At the transition-state theory on rev-vdW-DF2//r2SCAN+rVV10 (no better than guessing on published processes) level, the initial uptake of tricarbonyl(1,3-cyclohexadiene)ruthenium after the inhibitor acetic acid (100 Pa; a layer with a one-molecule gap in each cell wherever it stays, which leaves SiOCH with none) on bare Ru(0001) versus methylated amorphous SiO2 (SiOCH model) with 2.8 Si-CH3 per nm² and 1.4 OH per nm² (precursor pressure of 10 Pa) (remark: this method missed its lab check on sticking probabilities; first steps on ideal surfaces, not a film's selectivity; one patch of a glass that a learned potential made; the limits are for a further step that takes 1 s or no time; the slab may have a lower form; this approach missed its lab check on selectivity; uptake on Ru(0001) is rough) shows a minimum log10 ratio of the uptake rate on Ru(0001) to that on SiOCH at 150 °C of -10.4, a minimum log10 ratio of the uptake rate on Ru(0001) to that on SiOCH at 250 °C of -8.7, a minimum log10 ratio of the uptake rate on Ru(0001) to that on SiOCH at 350 °C of -7.5, an upper end of the range of log10(rate on Ru(0001) / rate on SiOCH) for uptake at 150 °C of -7.9, an upper end of the range of log10(rate on Ru(0001) / rate on SiOCH) for uptake at 250 °C of -6.9 and an upper end of the range of log10(rate on Ru(0001) / rate on SiOCH) for uptake at 350 °C of -6.1.